Calculations on SrGe2Si2O7 (space group R-3) with r²SCAN yield a volume of 14.2 Å^3/atom.
With r2SCAN+U, we obtain for triclinic MnInO2(BO3) (space group #2) an E_f of -2.12 eV/atom.
With r²SCAN, we obtain for orthorhombic AgAlO2 a crystallographic density Dx of 5.44 g/cm^3, a signed distance to the hull of all other phases (positive above) of 83 meV per atom and a cohesive energy of the solid of 5.13 eV/atom.
With r2SCAN+DMFT at 600 K with J = 0.55 eV and a fixed double counting, paramagnetic, we obtain for trigonal Cr3Al2Ge (space group #164) (j: 0.55, double counting: fixed, bands: r2scan, kelvin: 600) a band gap of the paramagnetic state from DMFT of 0.0 eV, a largest screened local moment along one axis from paramagnetic DMFT of 2.11 μ_B and a maximum root-mean-square z component of the instantaneous local moment in DMFT of 2.71 μ_B.
With r2SCAN+U, we obtain for hexagonal Zn4TiO5 (space group #187) a net magnetic moment μ of 0.04 μB per atom.
With r2SCAN+rVV10, we obtain for FeOCl-type ZrNI a net magnetic moment μ of 0.00 μB per atom.
With r²SCAN, we obtain for W4CrSi3 (space group I4/mcm) a bulk modulus B0 of 258 GPa.
With r²SCAN, we obtain for trigonal SrBiRuO6 (space group #149) a theoretical bandgap of 0.90 eV.
Calculations on triclinic CmPS3 (space group #2) with r2SCAN+rVV10 yield an E_f of -1.23 eV/atom.
With r²SCAN, we obtain for MnAl2O5 (space group Cmcm) a Debye average elastic wave velocity (vm) of 6.08 km/s, a maximum speed of sound in any direction of 10.22 km/s, a minimum acoustic velocity v_min over all propagation directions of 4.47 km/s, a polycrystalline specific acoustic impedance ρv_L of 38.6 MRayl and a minimum lattice thermal conductivity at 300 K (Cahill model) of 1.64 W/m·K.
With r2SCAN+rVV10, we obtain for orthorhombic LaPdCu2 (space group #63) a shear modulus of 23 GPa and a Young's modulus (Y) of 65 GPa.
With r²SCAN, we obtain for monoclinic RbTlBiF6(311) surface (space group #14) (remark: perhaps lowered by a distortion) a surface energy per unit area of 0.23 J m-2.
Calculations on monoclinic AgTiF6 (space group #5) with r2SCAN+U yield a net magnetic moment μ of 0.00 μB per atom.
With r²SCAN, we obtain for spinel Ni2GeO4 an E(lowest collinear) − E(spin spiral) of 1.1 meV per magnetic atom, a spin-spiral rotation angle per unit length of 351 ° per nm, a real-space periodicity of the spiral magnetic order of 10 Å and a canting angle from collinear alignment of the spin spiral's closest spins that rotate relative to each other of 72 degrees.
With r2SCAN+U, we obtain for CoGa2O5 (space group C2/m) a site magnetic moment (max.) of 0.61 μ_B, a magnetization of 0.00 T and a ferromagnetic stabilization energy relative to the lowest competing magnetic order of -14 meV per magnetic atom.
Calculations on triclinic Zn3Au2F12 (space group #2) with the learned potential PET-MAD, at its own relaxed structure and not DFT's yield a V0 (MLIP-relaxed structure) of 13.18 Å^3/atom, a MLIP formation energy (MLIP-relaxed structures) of -1.865 eV/atom and a ΔE_MLIP vs. competing phases (all phases MLIP-relaxed) of 79 meV per atom.